DFT results

formula	case	theory	remark	result
a-Al₂O₃ between two W(110) contacts (6.2 extra O/nm²)	H on O's site (1.5 Å into the amorphous Al2O3 from the electrode's outer plane; nearest its centre are H at 0.0 Å, W at 1.8 Å and Al at 1.8 Å) in a stack	PBEsol on r2SCAN geometries	atoms' shifts narrowly missed their lab check; one small model of the interface; the stack has a lower, rebuilt form; includes a wider rearrangement of the stack; atoms move off their sites	defect-induced O 1s core-level binding energy shift (initial-state approximation, single atom at 2.8 Å from the defect centre, lower-valued of 2 groups there) 0.04 eV; initial-state contribution to the defect-induced O 1s binding-energy shift ΔE_B of an individual atom 2.8 Å from the defect center (algebraically higher of 2 distinct shifts at that distance) 0.52 eV; defect-induced initial-state W 4f binding-energy shift averaged over 2 atoms 2.9 Å from the defect center 0.07 eV; defect-induced initial-state O 1s core-level shift for one atom 2.9 Å from the defect center -0.04 eV; defect-induced initial-state Al 2p core-level shift for one atom 3.1 Å from the defect center -0.09 eV; defect-induced initial-state O 1s core-level shift for one atom 3.3 Å from the defect center -0.05 eV
amorphous Al₂O₃ with an amorphous HfO₂ overlayer	O vacancy (charge 0; 5.1 Å into the amorphous Al2O3 from the interface; nearest its centre are Al at 1.5 Å, Al at 1.8 Å and Al at 2.0 Å) in a stack	PBEsol on HSE06 geometries	atoms' shifts narrowly missed their lab check; one small model of the interface	defect-induced initial-state O 1s binding-energy shift averaged over 2 atoms 2.7 Å from the defect center -0.14 eV; defect-induced initial-state O 1s core-level shift for one atom 2.9 Å from the defect center -0.30 eV; defect-induced O 1s core-level binding energy shift (initial-state approximation, single atom at 3.0 Å from the defect centre, lower-valued of 2 groups there) -0.13 eV; initial-state contribution to the defect-induced O 1s binding-energy shift ΔE_B of an individual atom 3.0 Å from the defect center (algebraically higher of 2 distinct shifts at that distance) 0.02 eV; defect-induced initial-state Al 2p core-level shift for one atom 3.2 Å from the defect center 0.17 eV; defect-induced initial-state Al 2p core-level shift for one atom 3.3 Å from the defect center -0.05 eV
nitrided SiO2 on Si0.75Ge0.25(110) strained to Si	N dangling bond (backed by two Si) (charge +1; 0.2 Å into the Si0.75Ge0.25 from the interface; nearest its centre are N at 0.0 Å, Si at 1.7 Å and Si at 1.7 Å) in a stack	PBEsol on HSE06 geometries	atoms' shifts narrowly missed their lab check; one small model of the interface; the defect has rebonded away from its first site	initial-state contribution to the defect-induced O 1s binding-energy shift ΔE_B of an individual atom 2.8 Å from the defect center (algebraically higher of 2 distinct shifts at that distance) 0.59 eV; defect-induced initial-state Si 2p core-level shift for one atom 3.0 Å from the defect center 0.28 eV; defect-induced initial-state Si 2p core-level shift for one atom 3.4 Å from the defect center 0.45 eV; defect-induced initial-state Si 2p core-level shift for one atom 3.6 Å from the defect center 0.47 eV; defect-induced initial-state O 1s core-level shift for one atom 3.6 Å from the defect center 0.44 eV; defect-induced initial-state Si 2p core-level shift for one atom 3.7 Å from the defect center 0.70 eV
amorphous InGaZnO₄ with an amorphous Al₂O₃ overlayer	O vacancy (charge 0; 0.2 Å into the amorphous InGaZnO4 from the interface; nearest its centre are Ga at 1.5 Å, Zn at 1.6 Å and Al at 2.2 Å) in a stack	PBEsol on HSE06 geometries	atoms' shifts narrowly missed their lab check; one small model of the interface	defect-induced initial-state O 1s core-level shift for one atom 2.7 Å from the defect center 0.18 eV; defect-induced initial-state O 1s binding-energy shift for one atom 2.8 Å from the defect center (3rd highest value among 3 site types at that distance) -0.34 eV; initial-state O 1s core-level shift (CLS) in binding energy due to the defect for a single atom at 2.8 Å from its centre (2nd highest in value of 3 inequivalent sites there) 0.02 eV; defect-induced initial-state O 1s binding-energy shift for one atom 2.8 Å from the defect center (highest value among 3 site types at that distance) 0.10 eV; defect-induced initial-state O 1s core-level shift for one atom 2.9 Å from the defect center 0.40 eV; defect-induced initial-state Al 2p core-level shift for one atom 3.0 Å from the defect center -0.11 eV